Computed values

Au substituted at the W position in non-crystalline W50Si20N30 (mean of the per-site values) was studied in r2SCAN (remark: not checked against measurements; a learned potential made the glass; some hops differ from the host atom's; only 1 site gave a value; sites were chosen for an easy hop of the host's atom), where its defect-pair binding energy with a neighbouring V_W (positive: attractive, negative: repulsive) equals 0.41 eV and its relative activation energy for vacancy hopping vs W (barrier difference less binding) equals -1.89 eV.
Bi substituted at the W position in non-crystalline W2C (mean of the per-site values) was studied in RPBE on r²SCAN geometries (remark: not checked against measurements; a learned potential made the glass; some hops don't start from their lowest state; some hops differ from the host atom's; only 2 sites gave a value; sites were chosen for an easy hop of the host's atom), where its defect-pair binding energy with a neighbouring V_W (positive: attractive, negative: repulsive) equals 0.42 eV and its relative activation energy for vacancy hopping vs W (barrier difference less binding) equals -1.21 eV.